Simulation summary

A W(Hf)-Y(Hf) pair in monoclinic hafnium(IV) oxide (charge -1, spin 1, about C1 symmetry, nucleus: Hf with 7 O at 2.04 to 2.23 Å, 3.4 Å from the atom with the most spin) was studied in PBEsol on HSE06 geometries, where its net spin on the atom (in its Voronoi cell) equals 0.008 electrons. Within DD-PBE0 on HSE06 geometries, an In(Ga)-Vac(Ga) pair in beta-gallium sesquioxide (charge -2, spin 1/2, on the Ga site with 4 O at a mean 1.84 Å and the Ga site with 6 O at a mean 2.00 Å, about Cs symmetry, nucleus: O with 4 Ga at 1.87 to 2.10 Å, 2.72 Å from the atom with the most spin, mean of 2 alike) is found to have an isotropic ¹⁷O hyperfine coupling a of -4.42 MHz, an axial ¹⁷O hyperfine coupling b (A∥ = a + 2b) of -4.89 MHz, a quadrupole coupling eQVzz/h of ¹⁷O of -2.33 MHz and a net spin on the atom (in its Voronoi cell) of 0.025 electrons. An O atom (bonded to 1 In and 2 Ga; 2.88 Å from the defect) at an O vacancy (charge +2; the missing O was bonded to 3 Ga; nearest metals Ga at 2.1 Å, Ga at 2.3 Å, Ga at 2.7 Å, Ga at 2.7 Å and Ga at 3.8 Å) in amorphous In-Ga oxide (In:Ga = 1:5) was studied in r2SCAN (remark: such values missed their lab check; a learned potential made the glass), where its quadrupole coupling C_Q of ¹⁷O equals -3.75 MHz and its field-gradient asymmetry η equals 0.49. Within r2SCAN+rVV10//rev-vdW-DF2, the reaction (EtCp)* → cyclo[C(CHCH3)CHCHCHCH]* + H* on Rh(100) (remark: not checked against measurements) is found to have a reaction energy (each species adsorbed separately) of -0.57 eV. Within B2GP-PLYP-D3(BJ)//ωB97X-D3(BJ), the gas-phase dissociation Ti(OMe)3(OSiMe3) → Ti(OMe)2(OSiMe3) + OCH3 (remark: not checked against measurements) is found to have a bond dissociation energy at 0 K of 4.20 eV. Within RPBE, B diffusion along the Σ3 (110) twist grain boundary in bcc Mo (remark: the same calculation in r2SCAN missed its lab check) is found to have a migration barrier of the interstitial B (along [1-12]) of 1.58 eV and a migration barrier of the interstitial B (along [1-1-1]) of 1.82 eV. a-Ni54Al36N10 (melt-quenched, ferromagnetic initial moments) was studied in PBEsol (remark: a learned potential made the glass), where its density equals 6.17 g/cm³. Within ωB97X-D3(BJ), gaseous WHEt5⁺ (doublet, rearranged, cation of: pentaethylhydridotungsten) is found to have a Hirshfeld charge on the W atom of 0.69 e and a Hirshfeld spin population on the W atom of 0.83. Within rev-vdW-DF2, the reaction H2* → 2 H* on Al/Rh-terminated RhAl(110) precovered with 3.0 N(CH3)2 per nm² (1.01 nm² cell) is found to have a H-H distance in the transition state (breaking bond) of 1.16 Å, a magnitude of the transition state's imaginary frequency (rigid slab) of 712 cm-1 and a net Bader charge on the adsorbate in the transition state of -0.12 e. Pd on Al's site in wurtzite AlN (space group P63mc) (net spin 2 μB at charge +1 and 3 μB at charge 0) was studied in HISS (remark: such values missed their lab check), where its vertical emission energy if radiative (electron capture at charge +1) equals 4.51 eV, its vertical photoionization energy (electron release from charge 0) equals 5.93 eV, its vertical emission energy if radiative (hole capture at charge 0) equals 0.68 eV and its vertical photoionization energy (hole release from charge +1) equals 2.11 eV. Within PW6B95-D3(BJ)//ωB97X-D3(BJ), the pre-reaction complex of the gas-phase protolysis AlH(CH3)(OH) + H2O → AlH(OH)2 + CH4 (S = 0) (remark: not checked against measurements) is found to have an enthalpy at 298 K relative to the separated reactants of -73.3 kJ/mol. Within r2SCAN+rVV10, Ca-doped polar orthorhombic Hf0.5Zr0.5O2 (Pca2₁) with Ca on 6.25% of cation sites and charge-compensating vacancies on 3.12% of O sites (on a (001) polar-phase template at -2% epitaxial strain, in its own energetically favored orientation, one Hf15Zr15Ca2O62 quasirandom configuration) (remark: not checked against measurements) is found to have an energy relative to the polar Pca21 film of -25.1 meV per formula unit. AlH(CH3)2 + PH3 → AlH(CH3)(PH2) + CH4 (gas-phase protonolysis) was studied in ωB97X-D3(BJ), where its activation entropy at 298 K and 1 bar (from separated reactants, singlet path) equals -151.9 J/(mol K) and its zero-point contribution to the activation enthalpy (from separated reactants, singlet path) equals 3.8 kJ/mol. Within r2SCAN-D4//rev-vdW-DF2, solid Fe(C14H16) (C14H16 has SMILES CC(CCc1ccc[cH-]1)c1ccc[cH-]1) (molecular crystal, space group P21/c, Z = 4 in the primitive cell) (remark: the same calculation in rev-vdW-DF2 missed its lab check on differences between like compounds; melting and decomposition are ignored; this method overstates metal-organics' vapor pressures, on average over tenfold) is found to have a log10 of the vapor pressure in Pa (25 °C) of 0.8, a log10 of the vapor pressure in Pa (75 °C) of 3.0, a log10 of the vapor pressure in Pa (125 °C) of 4.6 and a sublimation temperature at a vapor pressure of 1 Torr of 326 K. Interstitial Na in Ga7AlAs8 (space group F-43m) (an ordered alloy) was studied in HSE06 + a hydrogenic model with r2SCAN's band mass (remark: a lower state may be missing; spin-orbit coupling matters here, and is left out; this method missed its lab check), where its transition level above valence band (+1/0) equals 1.48 eV and its transition level below conduction band (+1/0) equals 0.00 eV. Within r2SCAN+rVV10, Gd-doped polar orthorhombic Hf0.25Zr0.75O2 (Pca2₁) with Gd on 6.25% of cation sites and charge-compensating vacancies on 1.56% of O sites (cell and ions relaxed to zero stress, single Zr23Hf7Gd2O63 SQS cell) (remark: not checked against measurements) is found to have a lattice constant a of 5.279 Å, a lattice constant b of 5.069 Å and a lattice constant c of 5.105 Å. Within r2SCAN-D4//ωB97X-D3(BJ), the gas-phase dissociative ionization e⁻ + GeH3(hmds) → GeH2(hmds) + H⁺ + 2 e⁻ (hmds: bis(trimethylsilyl)amido) (remark: not checked against measurements) is found to have a thermochemical threshold energy at 0 K of 16.92 eV. the first transition state in the aqueous cleavage of the Si-N bond of Si(NH2)3-NH2 (a cluster model of silicon nitride) by HF2⁻ (1 further explicit water, etchant at 1 mol/L, associative path; at this point: Si-F forms) was studied in B3LYP-D4/C-PCM, where its Si-N distance (bond to the leaving group) equals 1.849 Å, its magnitude of the imaginary frequency equals 157 cm-1, its Si-F distance (forming bond) equals 2.409 Å and its angle between the forming bond and the bond to the leaving group equals 74 degrees. Within HSE06 on r2SCAN geometries, a Zn atom (bonded to 4 O; 3.16 Å from the defect) at an O vacancy holding two H (charge 0; as two H on metals; the missing O was bonded to 2 In and 1 Ga; nearest metals Ga at 2.0 Å, In at 2.0 Å, In at 2.2 Å, Ga at 3.2 Å and Ga at 3.4 Å) in amorphous oxide with a metal composition of In:Ga:Zn = 3:2:1 (remark: such values missed their lab check; a learned potential made the glass) is found to have a quadrupole coupling C_Q of ⁶⁷Zn of 23.9 MHz. the product complex of the gas-phase ligand exchange Ta((CH3)3CN)(N(CH3)2)3 + AlH(CH3)2 → TaH((CH3)3CN)(N(CH3)2)2 + Al(N(CH3)2)(CH3)2 (S = 0) was studied in ωB97M-V//ωB97X-D3(BJ) (remark: not checked against measurements), where its enthalpy at 298 K relative to the separated reactants equals -193.0 kJ/mol. yttrium-doped tetragonal Hf0.25Zr0.75O2 (space group P42/nmc) with Y on 6.25% of its cation sites and compensating vacancies on 1.56% of its O sites (cell and ions relaxed to zero stress, single Zr23Hf7Y2O63 SQS cell) was studied in r2SCAN+rVV10, where its density equals 7.010 g/cm³ and its effective polar phonon frequency equals 210 cm-1. acetylacetone (enol) adsorbed on bare zinc-blende ZnS(110) (coverage 0.82 per nm², intact) was studied in r2SCAN+rVV10, where its deformation energy of the surface equals 0.17 eV, its deformation energy of the adsorbate equals 0.06 eV, its interaction energy of the deformed adsorbate and surface equals -1.34 eV and its nonlocal dispersion term of the adsorption energy equals -0.38 eV. Within HSE06 on r2SCAN geometries, a Ga atom (neighbours O at 1.83, 1.85 and 1.96 Å; H at 1.59 Å; nearest metal Ga at 2.86 Å; 1.59 Å from the defect) at an O vacancy holding two H (charge +2; as one H on metal and a hydroxyl; the missing O was bonded to 1 In and 2 Ga; nearest metals Ga at 1.8 Å, In at 2.2 Å, Ga at 2.5 Å, Ga at 3.4 Å and Ga at 3.8 Å) in amorphous oxide with a metal composition of In:Ga:Zn = 2:3:1 (remark: such values missed their lab check; a learned potential made the glass; the sign means little, as η is near 1) is found to have a quadrupole coupling C_Q of ⁷¹Ga of -24.6 MHz and a field-gradient asymmetry η of 0.98. Within HSE06, Ga_Hf near the a-HfO2/a-InGaZn4O7 interface (within a-HfO2, 2.1 Å beyond interface 2, first shell of 8 O) (remark: one site in one model; shallow levels aren't counted) is found to have a stable charge with the Fermi level at the VBM of amorphous InGaZn4O7 of 2 e and a stable charge with the Fermi level at the CBM of amorphous InGaZn4O7 of -1 e.